Compound & System & Functional & Remark & Result \\
\hline
clean monoclinic HfO$_{2}$($\bar{1}$11) surface & C atom (in C6H18N3Zr; bonded to 3 H and N; one of 6 alike) of the adsorbed product of the step Zr(NMe2)4 → Zr(NMe2)3* + NMe2*, coverage 0.76 per nm² & PBEsol ΔSCF on r2SCAN+rVV10 geometries & not checked against measurements; the product may have lower forms & C 1s XPS binding-energy shift referenced to the 8-atom mean for C bonded to 3 H and N in gaseous Zr[N(CH3)2]4 -0.14 eV \\
α-cristobalite SiO2(101) with 4.9 single silanols per nm² & loss peak (mostly the O-H stretch of weakly hydrogen-bonded OH bonded to Si; the lower in wavenumber of 2 such) in the infrared difference spectrum (after less before, reacting groups only, field normal to the surface, 20 cm-1 line width) of the step O-H* + HfBr4 → O-HfBr3* + HBr, 1.6 nm² cell & r2SCAN+rVV10 & not checked against measurements; the product may have lower forms & integrated IR intensity of a single line as high as the loss peak, per cell 37 km/mol \\